DFT results

formula	space group	system	functional	remark	result
FeSb2	Pnnm	(010) surface, 12.9 Å film	r2SCAN	doubtful	work function 4.78 eV
trigonal dititanium carbide	R-3m	(11-20) slab, film 4.6 angstroms in thickness	LDA	-	electronic density of states near the Fermi level (within about 0.2 eV) 1.243 states/eV per atom
BeGeAsP	Pm	-	optB88-vdW	doubtful: it includes the strain energy of another functional's geometry	ΔE_mix vs. R3m BeGeAs2 and R3m BeGeP2 8.745 meV/atom
ScAlN2	Pmm2	-	LDA	-	computed energy gap 0.71 eV